* LaAu4Al8Si (I4/mmm): r2SCAN unscreened free-electron (Drude) plasma energy 4.26 eV, unscreened plasma energy (minimum over polarisation directions) 3.24 eV, lowest plasmon frequency 15.14 eV, fraction of incident sunlight absorbed by an opaque specimen 42 %, T$_{lum}$ (film thickness 10 nm) 29 %, spectral width of the hyperbolic regime 0.00 eV
* Nb2W3Mo2 (R-3m): r2SCAN unscreened free-electron (Drude) plasma energy 6.60 eV, unscreened plasma energy (minimum over polarisation directions) 6.30 eV, lowest plasmon frequency 10.80 eV, plasmonic FOM (−Re ε/Im ε) at 633 nm 0.11, fraction of incident sunlight absorbed by an opaque specimen 35 %, T$_{lum}$ (film thickness 10 nm) 18 %
* Mg$_3$Zn$_2$Ga$_4$ (C2/m): r2SCAN unscreened free-electron (Drude) plasma energy 6.27 eV, unscreened plasma energy (minimum over polarisation directions) 5.63 eV, lowest plasmon frequency 13.24 eV, plasmonic FOM (−Re ε/Im ε) at 633 nm 0.14, fraction of incident sunlight absorbed by an opaque specimen 29 %, T$_{lum}$ (film thickness 10 nm) 8 %
* Sc3SiTe2 (C2/m): r2SCAN unscreened free-electron (Drude) plasma energy 3.29 eV, unscreened plasma energy (minimum over polarisation directions) 2.77 eV, lowest plasmon frequency 0.86 eV, energy width of the transparent range above the plasmon 0.00 eV, fraction of incident sunlight absorbed by an opaque specimen 60 %, T$_{lum}$ (film thickness 10 nm) 38 %
* Tb$_4$SiBr$_6$ (Pbam): r2SCAN+rVV10 unscreened free-electron (Drude) plasma energy 1.89 eV, unscreened plasma energy (minimum over polarisation directions) 0.40 eV, lowest plasmon frequency 1.43 eV, onset of interband transitions 2.07 eV, energy width of the transparent range above the plasmon 0.64 eV, fraction of incident sunlight absorbed by an opaque specimen 72 %
* Pd$_3$Pt$_2$Ga$_2$ (C2/m): r2SCAN unscreened free-electron (Drude) plasma energy 5.61 eV, unscreened plasma energy (minimum over polarisation directions) 5.23 eV, plasmonic FOM (−Re ε/Im ε) at 633 nm 0.35, fraction of incident sunlight absorbed by an opaque specimen 35 %, T$_{lum}$ (film thickness 10 nm) 25 %, spectral width of the hyperbolic regime 0.00 eV
* Sr$_8$Pd$_3$Pt$_2$ (Cmmm): r2SCAN unscreened free-electron (Drude) plasma energy 1.65 eV, unscreened plasma energy (minimum over polarisation directions) 1.58 eV, lowest plasmon frequency 9.71 eV, plasmonic FOM (−Re ε/Im ε) at 633 nm 0.59, fraction of incident sunlight absorbed by an opaque specimen 44 %, T$_{lum}$ (film thickness 10 nm) 42 %
* Sr$_3$Pt$_2$Sn$_4$ (C2/m): r2SCAN unscreened free-electron (Drude) plasma energy 2.40 eV, unscreened plasma energy (minimum over polarisation directions) 2.01 eV, lowest plasmon frequency 12.31 eV, fraction of incident sunlight absorbed by an opaque specimen 48 %, T$_{lum}$ (film thickness 10 nm) 22 %, spectral width of the hyperbolic regime 0.00 eV
* La$_2$Rh$_4$PtB$_4$ (Fmmm): r2SCAN unscreened free-electron (Drude) plasma energy 2.90 eV, unscreened plasma energy (minimum over polarisation directions) 2.36 eV, lowest plasmon frequency 12.93 eV, fraction of incident sunlight absorbed by an opaque specimen 48 %, T$_{lum}$ (film thickness 10 nm) 28 %, spectral width of the hyperbolic regime 0.00 eV
* CaAg$_3$Al (P6$_3$/mmc): r2SCAN unscreened free-electron (Drude) plasma energy 4.50 eV, unscreened plasma energy (minimum over polarisation directions) 4.02 eV, lowest plasmon frequency 7.37 eV, plasmonic FOM (−Re ε/Im ε) at 633 nm 1.2, fraction of incident sunlight absorbed by an opaque specimen 28 %, T$_{lum}$ (film thickness 10 nm) 34 %
* Ni$_9$Ge$_2$As (P4/mmm): r2SCAN unscreened free-electron (Drude) plasma energy 2.44 eV, unscreened plasma energy (minimum over polarisation directions) 2.13 eV, lowest plasmon frequency 18.67 eV, plasmonic FOM (−Re ε/Im ε) at 633 nm 0.62, fraction of incident sunlight absorbed by an opaque specimen 35 %, T$_{lum}$ (film thickness 10 nm) 20 %
* Nb$_4$VMo (P$\bar{3}$m1): r2SCAN unscreened free-electron (Drude) plasma energy 6.39 eV, unscreened plasma energy (minimum over polarisation directions) 6.32 eV, lowest plasmon frequency 10.81 eV, plasmonic FOM (−Re ε/Im ε) at 633 nm 0.17, fraction of incident sunlight absorbed by an opaque specimen 31 %, T$_{lum}$ (film thickness 10 nm) 17 %
* Hf$_4$Ru$_3$Rh (I4/mmm): r2SCAN unscreened free-electron (Drude) plasma energy 4.24 eV, unscreened plasma energy (minimum over polarisation directions) 3.78 eV, lowest plasmon frequency 12.59 eV, fraction of incident sunlight absorbed by an opaque specimen 46 %, T$_{lum}$ (film thickness 10 nm) 29 %, spectral width of the hyperbolic regime 0.00 eV
* MoMnGaC (P$\bar{6}$m2): r2SCAN unscreened free-electron (Drude) plasma energy 2.84 eV, unscreened plasma energy (minimum over polarisation directions) 2.27 eV, lowest plasmon frequency 20.29 eV, fraction of incident sunlight absorbed by an opaque specimen 45 %, T$_{lum}$ (film thickness 10 nm) 28 %, spectral width of the hyperbolic regime 0.00 eV
* YZrPSe (R3m): r2SCAN unscreened free-electron (Drude) plasma energy 2.15 eV, unscreened plasma energy (minimum over polarisation directions) 1.37 eV, lowest plasmon frequency 17.77 eV, fraction of incident sunlight absorbed by an opaque specimen 52 %, T$_{lum}$ (film thickness 10 nm) 50 %, spectral width of the hyperbolic regime 0.00 eV
* YNiCu$_2$Ga (Imm2): r2SCAN unscreened free-electron (Drude) plasma energy 5.53 eV, unscreened plasma energy (minimum over polarisation directions) 3.86 eV, lowest plasmon frequency 13.49 eV, plasmonic FOM (−Re ε/Im ε) at 633 nm 0.67, fraction of incident sunlight absorbed by an opaque specimen 30 %, T$_{lum}$ (film thickness 10 nm) 29 %
* Y3Pd3InAl2 (Amm2): r2SCAN unscreened free-electron (Drude) plasma energy 4.25 eV, unscreened plasma energy (minimum over polarisation directions) 3.44 eV, lowest plasmon frequency 13.17 eV, plasmonic FOM (−Re ε/Im ε) at 633 nm 0.06, fraction of incident sunlight absorbed by an opaque specimen 42 %, T$_{lum}$ (film thickness 10 nm) 31 %
* ScTe$_5$ (Cm): r2SCAN+rVV10 unscreened free-electron (Drude) plasma energy 3.05 eV, unscreened plasma energy (minimum over polarisation directions) 1.17 eV, lowest plasmon frequency 17.36 eV, fraction of incident sunlight absorbed by an opaque specimen 53 %, T$_{lum}$ (film thickness 10 nm) 24 %, spectral width of the hyperbolic regime 0.36 eV
* Mg$_4$In$_2$Bi (Cmcm): r2SCAN unscreened free-electron (Drude) plasma energy 4.90 eV, unscreened plasma energy (minimum over polarisation directions) 3.34 eV, lowest plasmon frequency 11.51 eV, plasmonic FOM (−Re ε/Im ε) at 633 nm 0.39, fraction of incident sunlight absorbed by an opaque specimen 30 %, T$_{lum}$ (film thickness 10 nm) 15 %
* HfAuZn2 (Cmcm): r2SCAN unscreened free-electron (Drude) plasma energy 4.83 eV, unscreened plasma energy (minimum over polarisation directions) 3.05 eV, lowest plasmon frequency 13.79 eV, plasmonic FOM (−Re ε/Im ε) at 633 nm 0.11, fraction of incident sunlight absorbed by an opaque specimen 40 %, T$_{lum}$ (film thickness 10 nm) 28 %
* VAl (Pmma): r2SCAN unscreened free-electron (Drude) plasma energy 3.55 eV, unscreened plasma energy (minimum over polarisation directions) 2.49 eV, lowest plasmon frequency 17.97 eV, fraction of incident sunlight absorbed by an opaque specimen 43 %, T$_{lum}$ (film thickness 10 nm) 22 %, spectral width of the hyperbolic regime 0.00 eV
* ScMgB$_4$ (Immm): r2SCAN unscreened free-electron (Drude) plasma energy 3.54 eV, unscreened plasma energy (minimum over polarisation directions) 2.61 eV, lowest plasmon frequency 19.99 eV, fraction of incident sunlight absorbed by an opaque specimen 53 %, T$_{lum}$ (film thickness 10 nm) 36 %, spectral width of the hyperbolic regime 0.25 eV
* NiRhAuSn (F-43m): r2SCAN unscreened free-electron (Drude) plasma energy 5.77 eV, lowest plasmon frequency 12.85 eV, fraction of incident sunlight absorbed by an opaque specimen 41 %, T$_{lum}$ (film thickness 10 nm) 32 %, average imaginary part of the interband relative permittivity (800–2500 nm) 21
* NbVFe$_2$ (P4/mmm): r2SCAN unscreened free-electron (Drude) plasma energy 4.99 eV, unscreened plasma energy (minimum over polarisation directions) 4.15 eV, lowest plasmon frequency 18.26 eV, plasmonic FOM (−Re ε/Im ε) at 633 nm 0.04, fraction of incident sunlight absorbed by an opaque specimen 38 %, T$_{lum}$ (film thickness 10 nm) 22 %